Calculated properties

Ce3K3GeS8 [R-3m] was studied in r²SCAN+rVV10, where its magnetic moment equals 0.07 μB per atom.

Ca5GeSb2 [Pnma] was studied in r²SCAN+rVV10, where its field gradient Vzz (Ge) equals 8.54 ×10²¹ V/m², its field gradient's asymmetry (Ge) equals 0.77, its quadrupole coupling size (Ge) equals 40.5 MHz, its highest NQR line (Ge) equals 6.41 MHz, its field gradient Vzz (Sb) equals 4.77 ×10²¹ V/m² and its field gradient's asymmetry (Sb) equals 0.68.

Within r²SCAN+rVV10, Fr2CaSnCl6 [Fm-3m] is found to have a mean Bader basin volume (Fr) of 44.5 Å³, a mean Bader basin volume (Ca) of 12.7 Å³, a mean Bader basin volume (Sn) of 20.9 Å³ and a mean Bader basin volume (Cl) of 34.3 Å³.

Within r²SCAN+rVV10, BaRb2O2 [P21/c] is found to have an energy above hull of 33 meV/atom, a cohesive energy of 3.69 eV/atom and a density of 4.51 g/cm³.

Within r²SCAN, SnInBa [P3m1] is found to have a colour CIELAB (L*) of 69, a colour CIELAB (a*) of 6, a colour CIELAB (b*) of -4 and a colour CIELAB (C*) of 7.

Within r²SCAN, Ga2ZnPdMg [P21/m] is found to have an interband ε2 (3 eV) of 17 and an interband ε2 (5 eV) of 5.2.

PtAgCs2O4 [Amm2] was studied in r²SCAN, where its electron density of states mass equals 8.7 m_e, its effective density of conduction states at 300 K equals 6.4e+20 per cm³, its distance to the next conduction band of its spin equals 0.27 eV, its hole mass equals 13 m_e, its hole density of states mass equals 7.1 m_e and its effective density of valence states at 300 K equals 4.8e+20 per cm³.

GaLa2Si3 [Pmm2] was studied in r²SCAN, where its formation energy equals -0.73 eV per atom.

Within HSE, K3CaP2O8 [C2/m] is found to have a theoretical least direct gap of 1.61 eV.

TaRhGa [P-62m] was studied in r²SCAN, where its permittivity at 633 nm (ε1) equals 14 and its permittivity at 633 nm (ε2) equals 30.

Within r²SCAN, Pu4Na3O12 [P-1] is found to have a volume of 14.8 Å³ per atom.

Within r²SCAN+rVV10, ThH2P2O6 [P-3m1] is found to have an electron mass (in the ab plane) of 5.1 m_e and an electron mass (along c) of 7.2 m_e.

C12H16Cu2N8 [Fdd2] was studied in r²SCAN+rVV10, where its mean Bader basin volume (Cu) equals 14.3 Å³, its mean Bader basin volume (C) equals 9.4 Å³, its mean Bader basin volume (N) equals 14.0 Å³ and its mean Bader basin volume (H) equals 6.3 Å³.

Within r²SCAN+rVV10, SnScCuTe3 [Cmcm] is found to have a mean Bader charge (Cu) of 0.13 e, a mean Bader charge (Sc) of 1.66 e, a mean Bader charge (Sn) of 0.82 e and a mean Bader charge (Te) of -0.87 e.

Ca6Mg5Al2Si11O36 [P1] was studied in r²SCAN, where its electron density of states mass equals 0.46 m_e, its effective density of conduction states at 300 K equals 7.9e+18 per cm³, its distance to the next conduction band equals 0.59 eV, its hole mass equals 30 m_e, its hole density of states mass equals 12 m_e and its effective density of valence states at 300 K equals 1.1e+21 per cm³.

patronite VS4 [C2/c] was studied in r²SCAN+rVV10 shifted to the HSE06 gap, where its theoretical onset above band gap equals 0.27 eV, its onset of direct absorption at 10 per μm equals 3.40 eV, its direct absorption at 589 nm equals 0.00 per μm and its efficiency of an ideal solar cell 0.5 μm thick by direct absorption equals 7.3 %.

ordered LaPt2Sb0.5As1.5 [P-4m2] was studied in r²SCAN, where its field gradient Vzz (La) equals 0.59 ×10²¹ V/m², its field gradient's asymmetry (La) equals 0.85, its quadrupole coupling size (La) equals 2.92 MHz, its highest NQR line (La) equals 0.578 MHz, its field gradient Vzz (Sb) equals -12.5 ×10²¹ V/m² and its field gradient's asymmetry (Sb) equals 0.00.

Sn3La5C [P63/mcm] was studied in r²SCAN, where its mean spins with what they induce (Sn) equals 0.14 μB and its mean spins with what they induce (C) equals 0.06 μB.

Within r²SCAN+U, PdNiBaO4 [Imma] is found to have an electron mass (along b) of 2.6 m_e, an electron mass (along c) of 2.7 m_e and an electron mass (along a) of 5.5 m_e.

C11H19N4O4P [P-1] was studied in r²SCAN+rVV10 shifted to the HSE06 gap, where its refractive index at 589 nm (at 57° from c) equals 1.64, its refractive index at 589 nm (at 38° from c) equals 1.65 and its refractive index at 589 nm (at 42° from b) equals 1.75.

VHgTlCl4 [P21/m] was studied in r²SCAN+U+rVV10, where its magnetisation equals 0.11 T.

Cr2PdRbO8 [P-3] was studied in r²SCAN, where its mean Bader basin volume (Rb) equals 25.4 Å³, its mean Bader basin volume (Pd) equals 11.8 Å³, its mean Bader basin volume (Cr) equals 7.4 Å³ and its mean Bader basin volume (O) equals 16.0 Å³.

Within r²SCAN, TaTi5C5 [C2/m] is found to have a reflectance (450 nm) of 42 %, a reflectance (550 nm) of 44 %, a reflectance (633 nm) of 50 % and a reflectance (650 nm) of 51 %.

Within r²SCAN, PtPdBaGe2 [I-4m2] is found to have a reflectance (450 nm) of 37 %, a reflectance (550 nm) of 55 %, a reflectance (633 nm) of 63 % and a reflectance (650 nm) of 61 %.

Ga8O5(BO4)(BO3)3 [Cm] was studied in r²SCAN, where its electron mass (along b) equals 0.40 m_e, its electron mass (at 7° from a) equals 0.44 m_e and its electron mass (at 7° from the normal to the ab plane) equals 0.47 m_e.

Within r²SCAN, V6Au [R-3] is found to have a formation energy of -0.06 eV per atom.

Within r²SCAN+U, NbCr3Li2O8 [P63mc] is found to have an electron effective mass of 8.70 electron masses.

Cr4AlCuSe8 [F-43m] was studied in r²SCAN, where its field gradient Vzz (Cu) equals 0.00 ×10²¹ V/m², its field gradient Vzz (Al) equals 0.00 ×10²¹ V/m², its field gradient Vzz (Cr) equals -0.84 ×10²¹ V/m², its field gradient's asymmetry (Cr) equals 0.00, its quadrupole coupling size (Cr) equals 3.06 MHz and its highest NQR line (Cr) equals 1.53 MHz.

Ni5CaGe3 [P4/mbm] was studied in r²SCAN, where its bulk modulus equals 126 GPa.

PtRhLaP [P4/nmm] was studied in r²SCAN, where its electrons per atom (filled shells, La 5d) equals 2.1, its band centre from the Fermi level (filled shells, La 5d) equals -3.36 eV, its electrons per atom (filled shells, La 4f) equals 0.2, its band centre from the Fermi level (filled shells, La 4f) equals -2.50 eV, its electrons per atom (filled shells, Rh 4d) equals 8.1 and its band centre from the Fermi level (filled shells, Rh 4d) equals -3.69 eV.

Within r²SCAN+rVV10 shifted to the HSE06 gap, BaCsSb [P63/mmc] is found to have a theoretical onset above band gap of 0.29 eV, an onset of direct absorption at 10 per μm of 2.01 eV, a direct absorption at 589 nm of 13 per μm and an efficiency of an ideal solar cell 0.5 μm thick by direct absorption of 23.8 %.

Within r²SCAN, MnCr4V5 [P4/mmm] is found to have a theoretical band gap of 0.00 eV.